Computed values

At the r²SCAN+rVV10//rev-vdW-DF2 level, HCOO on Mo(110) precovered with 1.7 ethylbenzene molecules per nm² (1.75 nm² cell, PhEt: ethylbenzene) (remark: the same calculation in rev-vdW-DF2 missed its lab check on clean surfaces; the search may have missed a lower arrangement of the layer) shows a ΔE_form with H2O, CH4 and H2 gases as the energy reference of -0.23 eV. According to rev-vdW-DF2, BN(CH3)2* on W(110) (remark: this method missed its lab check) has a formation energy referenced to gas-phase BH3, NH3, CH4 and H2 of -1.17 eV. At the r2SCAN level, interstitial H near the interface of amorphous Al2O3 on amorphous SiO2 (1.5 Å into the amorphous SiO2 from interface 2, bonded to 1 O at charge +1, bonded to 1 Al at charge -1, Fermi level at the VBM of amorphous Al2O3, against H2 molecules) (remark: one site in one model; not checked against measurements) shows a defect formation energy in charge state +1 of -2.40 eV and a defect formation energy in charge state -1 of 3.71 eV. According to rev-vdW-DF2, cyclo[CCH2CH2CHCHCH2CH2CH] adsorbed on Ir(111) precovered with 5.0 O per nm² (simulation cell of 1.61 nm² in the surface plane) (remark: this method missed its lab check on clean surfaces) has a formation energy (reference species: CH4(g), H2(g)) of 6.41 eV. At the DD-PBE0 level, a single Cl-for-O substitution in a low-density model of amorphous InGaZnO4 at 5.24 g/cm³ (O site with bonds to Ga (1.81, 1.86 Å) and Zn (2.00 Å) before defect formation, εF at the CBM, μ = ½E(Cl2) and ½E(O2)) (remark: a learned potential made the glass; not checked against measurements; one site in one model) shows a formation energy in charge state +1 of 2.16 eV. According to RPBE//rev-vdW-DF2, SiIN(C(CH3)(NCH3))(CH3) on NiSi(111) with mixed Ni–Si termination (remark: the same calculation in rev-vdW-DF2 missed its lab check) has a formation energy with gas-phase CH4, NH3, SiH4, HI and H2 molecules as reference of 3.83 eV. According to r²SCAN+rVV10//rev-vdW-DF2, adsorbed NH2NH on Rh(111) with preadsorbed Cl at 6.0 atoms/nm² (simulation cell of 1.01 nm² in the surface plane) (remark: the same calculation in rev-vdW-DF2 missed its lab check on clean surfaces; the slab's lower magnetic state isn't used) has a formation energy (reference species: NH3(g), H2(g)) of 0.74 eV and a ΔE_ads relative to the clean surface (positive = weaker adsorption) of 0.32 eV. At the r²SCAN+rVV10//rev-vdW-DF2 level, CH3NCH* on Ni(111) (remark: the same calculation in rev-vdW-DF2 missed its lab check) shows a ΔE_form with CH4, NH3 and H2 gases as the energy reference of 2.12 eV. According to rev-vdW-DF2, cyclo[C(C(C)(CH2))CHCHC(CH2)CHCH] adsorbate on the (0001) surface of ruthenium (remark: this method missed its lab check) has a formation energy (reference species: CH4(g), H2(g)) of 7.74 eV. According to rev-vdW-DF2, CH3N(CH)CCHN(CH2)CH2 adsorbed on Ni-terminated δ-Ni2Si(100) (axes b < a < c) (remark: this method missed its lab check) has a ΔE_form with CH4, NH3 and H2 gases as the energy reference of 7.34 eV. At the HSE06 (relaxed in HSE06) level, an O vacancy in amorphous In-Ga-Zn oxide (In:Ga:Zn = 3:2:1) (mean over sites, Fermi level at the conduction band minimum, against ½O2) (remark: a learned potential made the glass; not checked against measurements) shows a formation energy in charge state +2 of 3.09 eV. At the HSE06 (relaxed in HSE06) level, interstitial F in amorphous In-Ga oxide (In:Ga = 1:1) (at a site where it rests at charge -1 as a fluoride ion, with F bonded to Ga at 1.99 Å, Ga at 2.07 Å, Fermi level at the conduction band minimum, against ½F2) (remark: a learned potential made the glass; not checked against measurements; one site in one model) shows a formation energy in charge state -1 of -3.20 eV.